crystal & space group & theory & result \\
\hline
KCaNpBr6 & P-31c & r²SCAN+U & Br 4p-band center vs. VBM (occupied states) -2.34 eV \\
TlHg$_2$Cl$_4$ & P1 & r²SCAN+rVV10 & Cl 3p-band center vs. VBM (occupied states) -2.18 eV \\
tetradymite Bi$_2$Te$_2$S & - & r²SCAN+rVV10 & Te 5p-band center vs. VBM (occupied states) -2.18 eV; 3p orbital population per S atom (occupied states) 4.7; S 3p-band center vs. VBM (occupied states) -2.73 eV \\
Bi$_7$IrBr$_{12}$ & R$\bar{3}$m & r²SCAN+rVV10 & Br 4p-band center vs. VBM (occupied states) -3.18 eV \\
C15H23AlSi & P-1 & r²SCAN+rVV10 & H 1s-band center vs. VBM (occupied states) -4.66 eV \\
CsRbNpS3 & C2/c & r²SCAN+rVV10 & Np 5f-band center vs. VBM (occupied states) -0.76 eV; 3p orbital population per S atom (occupied states) 4.7; S 3p-band center vs. VBM (occupied states) -1.76 eV \\
KAgTiBr$_6$ & P$\bar{3}$1c & r²SCAN+rVV10 & Br 4p-band center vs. VBM (occupied states) -2.27 eV \\
LaPoCl & P4/nmm & r²SCAN+rVV10 & Cl 3p-band center vs. VBM (occupied states) -4.80 eV \\
TlSH & Cmcm & r2SCAN meta-GGA & S 3p-band center vs. VBM (occupied states) -3.06 eV \\
UPt3K2S6 & Fmmm & r2SCAN meta-GGA & U 5f-band center vs. VBM (occupied states) -0.85 eV; 3p orbital population per S atom (occupied states) 4.6; S 3p-band center vs. VBM (occupied states) -3.66 eV \\
ULi2Rb3Br9 & P-3m1 & r²SCAN+U & Br 4p-band center vs. VBM (occupied states) -1.70 eV \\
RbHgUCl6 & P-31c & r²SCAN+rVV10 & U 5f-band center vs. VBM (occupied states) -1.98 eV; 3p orbital population per Cl atom (occupied states) 5.3; Cl 3p-band center vs. VBM (occupied states) -3.15 eV \\